Simulation summary

crystal & method & remark & result \\
\hline
a-(SiO$_{2}$)$_{0.695}$(Al$_{2}$O$_{3}$)$_{0.198}$(CaO)$_{0.108}$ & r²SCAN+rVV10 & a learned potential made the glass; this method failed its lab check; its conductivities tend to be low & Allen–Feldman thermal conductivity κ$_{AF}$ at T = 600 K 1.14 W m-1 K-1 \\
a-Ge$_{33.33}$O$_{66.67}$ (at.%) & r²SCAN+rVV10 & a learned potential made the glass; this method failed its lab check; its conductivities tend to be low & Allen–Feldman thermal conductivity κ$_{AF}$ at T = 600 K 0.634 W m-1 K-1 \\
a-(Al$_{2}$O$_{3}$)$_{0.361}$(SiO$_{2}$)$_{0.361}$(B$_{2}$O$_{3}$)$_{0.143}$(ZrO$_{2}$)$_{0.135}$ & r²SCAN+rVV10 & a learned potential made the glass; this method failed its lab check; its conductivities tend to be low & Allen–Feldman thermal conductivity κ$_{AF}$ at T = 100 K 0.430 W m-1 K-1; Allen–Feldman thermal conductivity κ$_{AF}$ at T = 150 K 0.621 W m-1 K-1; Allen–Feldman thermal conductivity κ$_{AF}$ at T = 200 K 0.761 W m-1 K-1; Allen–Feldman thermal conductivity κ$_{AF}$ at T = 250 K 0.863 W m-1 K-1; Allen–Feldman thermal conductivity κ$_{AF}$ at T = 400 K 1.04 W m-1 K-1; Allen–Feldman thermal conductivity κ$_{AF}$ at T = 500 K 1.10 W m-1 K-1 \\
a-(SiO$_{2}$)$_{0.974}$(Li$_{2}$O)$_{0.026}$ & r²SCAN+rVV10 & a learned potential made the glass; this method failed its lab check; its conductivities tend to be low & Allen–Feldman thermal conductivity κ$_{AF}$ at T = 100 K 0.474 W m-1 K-1; Allen–Feldman thermal conductivity κ$_{AF}$ at T = 150 K 0.664 W m-1 K-1; Allen–Feldman thermal conductivity κ$_{AF}$ at T = 200 K 0.797 W m-1 K-1; Allen–Feldman thermal conductivity κ$_{AF}$ at T = 250 K 0.893 W m-1 K-1; Allen–Feldman thermal conductivity κ$_{AF}$ at T = 400 K 1.06 W m-1 K-1; Allen–Feldman thermal conductivity κ$_{AF}$ at T = 500 K 1.13 W m-1 K-1 \\
a-Ge$_{12}$Si$_{15}$Te$_{38}$Se$_{35}$ & r²SCAN+rVV10 & a learned potential made the glass; this method failed its lab check; its conductivities tend to be low & Allen–Feldman thermal conductivity κ$_{AF}$ at T = 100 K 0.115 W m-1 K-1; Allen–Feldman thermal conductivity κ$_{AF}$ at T = 150 K 0.120 W m-1 K-1; Allen–Feldman thermal conductivity κ$_{AF}$ at T = 200 K 0.123 W m-1 K-1; Allen–Feldman thermal conductivity κ$_{AF}$ at T = 250 K 0.124 W m-1 K-1; Allen–Feldman thermal conductivity κ$_{AF}$ at T = 400 K 0.126 W m-1 K-1; Allen–Feldman thermal conductivity κ$_{AF}$ at T = 500 K 0.126 W m-1 K-1 \\
a-Ge$_{11}$Sb$_{10}$Te$_{79}$ & r²SCAN+rVV10 & a learned potential made the glass; this method failed its lab check; its conductivities tend to be low & Allen–Feldman thermal conductivity κ$_{AF}$ at T = 600 K 0.139 W m-1 K-1 \\
a-(SiO$_{2}$)$_{0.75}$(TiO$_{2}$)$_{0.25}$ & r²SCAN+rVV10 & a learned potential made the glass; this method failed its lab check; its conductivities tend to be low & Allen–Feldman thermal conductivity κ$_{AF}$ at T = 100 K 0.468 W m-1 K-1; Allen–Feldman thermal conductivity κ$_{AF}$ at T = 150 K 0.634 W m-1 K-1; Allen–Feldman thermal conductivity κ$_{AF}$ at T = 200 K 0.746 W m-1 K-1; Allen–Feldman thermal conductivity κ$_{AF}$ at T = 250 K 0.826 W m-1 K-1; Allen–Feldman thermal conductivity κ$_{AF}$ at T = 400 K 0.971 W m-1 K-1; Allen–Feldman thermal conductivity κ$_{AF}$ at T = 500 K 1.02 W m-1 K-1 \\
a-As$_{34}$Se$_{32}$S$_{34}$ & r²SCAN+rVV10 & a learned potential made the glass; this method failed its lab check; its conductivities tend to be low & Allen–Feldman thermal conductivity κ$_{AF}$ at T = 100 K 0.138 W m-1 K-1; Allen–Feldman thermal conductivity κ$_{AF}$ at T = 150 K 0.147 W m-1 K-1; Allen–Feldman thermal conductivity κ$_{AF}$ at T = 200 K 0.151 W m-1 K-1; Allen–Feldman thermal conductivity κ$_{AF}$ at T = 250 K 0.154 W m-1 K-1; Allen–Feldman thermal conductivity κ$_{AF}$ at T = 400 K 0.156 W m-1 K-1; Allen–Feldman thermal conductivity κ$_{AF}$ at T = 500 K 0.157 W m-1 K-1 \\
amorphous As38Ge26Se36 & r²SCAN+rVV10 & a learned potential made the glass; this method failed its lab check; its conductivities tend to be low & Allen–Feldman thermal conductivity κ$_{AF}$ at T = 100 K 0.149 W m-1 K-1; Allen–Feldman thermal conductivity κ$_{AF}$ at T = 150 K 0.159 W m-1 K-1; Allen–Feldman thermal conductivity κ$_{AF}$ at T = 200 K 0.164 W m-1 K-1; Allen–Feldman thermal conductivity κ$_{AF}$ at T = 250 K 0.166 W m-1 K-1; Allen–Feldman thermal conductivity κ$_{AF}$ at T = 400 K 0.169 W m-1 K-1; Allen–Feldman thermal conductivity κ$_{AF}$ at T = 500 K 0.170 W m-1 K-1 \\
a-(ZnO)$_{0.488}$(ZrO$_{2}$)$_{0.349}$(In$_{2}$O$_{3}$)$_{0.163}$ & r²SCAN+rVV10 & a learned potential made the glass; this method failed its lab check; its conductivities tend to be low & Allen–Feldman thermal conductivity κ$_{AF}$ at T = 600 K 0.976 W m-1 K-1 \\
a-Sb$_{11}$Se$_{89}$ & r²SCAN+rVV10 & a learned potential made the glass; this method failed its lab check; its conductivities tend to be low & Allen–Feldman thermal conductivity κ$_{AF}$ at T = 100 K 0.121 W m-1 K-1; Allen–Feldman thermal conductivity κ$_{AF}$ at T = 150 K 0.126 W m-1 K-1; Allen–Feldman thermal conductivity κ$_{AF}$ at T = 200 K 0.128 W m-1 K-1; Allen–Feldman thermal conductivity κ$_{AF}$ at T = 250 K 0.129 W m-1 K-1; Allen–Feldman thermal conductivity κ$_{AF}$ at T = 400 K 0.131 W m-1 K-1; Allen–Feldman thermal conductivity κ$_{AF}$ at T = 500 K 0.131 W m-1 K-1 \\
a-Hf$_{16.67}$Si$_{16.67}$O$_{66.67}$ (at.%) & r²SCAN+rVV10 & a learned potential made the glass; this method failed its lab check; its conductivities tend to be low & Allen–Feldman thermal conductivity κ$_{AF}$ at T = 100 K 0.314 W m-1 K-1; Allen–Feldman thermal conductivity κ$_{AF}$ at T = 150 K 0.415 W m-1 K-1; Allen–Feldman thermal conductivity κ$_{AF}$ at T = 200 K 0.488 W m-1 K-1; Allen–Feldman thermal conductivity κ$_{AF}$ at T = 250 K 0.543 W m-1 K-1; Allen–Feldman thermal conductivity κ$_{AF}$ at T = 400 K 0.643 W m-1 K-1; Allen–Feldman thermal conductivity κ$_{AF}$ at T = 500 K 0.680 W m-1 K-1 \\
amorphous Ge32S38Te30 & r²SCAN+rVV10 & a learned potential made the glass; this method failed its lab check; its conductivities tend to be low & Allen–Feldman thermal conductivity κ$_{AF}$ at T = 100 K 0.130 W m-1 K-1; Allen–Feldman thermal conductivity κ$_{AF}$ at T = 150 K 0.140 W m-1 K-1; Allen–Feldman thermal conductivity κ$_{AF}$ at T = 200 K 0.145 W m-1 K-1; Allen–Feldman thermal conductivity κ$_{AF}$ at T = 250 K 0.148 W m-1 K-1; Allen–Feldman thermal conductivity κ$_{AF}$ at T = 400 K 0.151 W m-1 K-1; Allen–Feldman thermal conductivity κ$_{AF}$ at T = 500 K 0.152 W m-1 K-1 \\
amorphous Si80Ca20 oxynitride with 52% N & r²SCAN+rVV10 & a learned potential made the glass; this method failed its lab check; its conductivities tend to be low & Allen–Feldman thermal conductivity κ$_{AF}$ at T = 100 K 0.433 W m-1 K-1; Allen–Feldman thermal conductivity κ$_{AF}$ at T = 150 K 0.651 W m-1 K-1; Allen–Feldman thermal conductivity κ$_{AF}$ at T = 200 K 0.811 W m-1 K-1; Allen–Feldman thermal conductivity κ$_{AF}$ at T = 250 K 0.930 W m-1 K-1; Allen–Feldman thermal conductivity κ$_{AF}$ at T = 400 K 1.14 W m-1 K-1; Allen–Feldman thermal conductivity κ$_{AF}$ at T = 500 K 1.21 W m-1 K-1 \\
a-Ge$_{16}$Sb$_{16}$Se$_{68}$ & r²SCAN+rVV10 & a learned potential made the glass; this method failed its lab check; its conductivities tend to be low & Allen–Feldman thermal conductivity κ$_{AF}$ at T = 100 K 0.124 W m-1 K-1; Allen–Feldman thermal conductivity κ$_{AF}$ at T = 150 K 0.131 W m-1 K-1; Allen–Feldman thermal conductivity κ$_{AF}$ at T = 200 K 0.134 W m-1 K-1; Allen–Feldman thermal conductivity κ$_{AF}$ at T = 250 K 0.135 W m-1 K-1; Allen–Feldman thermal conductivity κ$_{AF}$ at T = 400 K 0.137 W m-1 K-1; Allen–Feldman thermal conductivity κ$_{AF}$ at T = 500 K 0.138 W m-1 K-1 \\
a-(HfO$_{2}$)$_{0.571}$(SiO$_{2}$)$_{0.254}$(La$_{2}$O$_{3}$)$_{0.058}$(TiO$_{2}$)$_{0.116}$ & r²SCAN+rVV10 & a learned potential made the glass; this method failed its lab check; its conductivities tend to be low & Allen–Feldman thermal conductivity κ$_{AF}$ at T = 100 K 0.340 W m-1 K-1; Allen–Feldman thermal conductivity κ$_{AF}$ at T = 150 K 0.460 W m-1 K-1; Allen–Feldman thermal conductivity κ$_{AF}$ at T = 200 K 0.551 W m-1 K-1; Allen–Feldman thermal conductivity κ$_{AF}$ at T = 250 K 0.618 W m-1 K-1; Allen–Feldman thermal conductivity κ$_{AF}$ at T = 400 K 0.732 W m-1 K-1; Allen–Feldman thermal conductivity κ$_{AF}$ at T = 500 K 0.769 W m-1 K-1 \\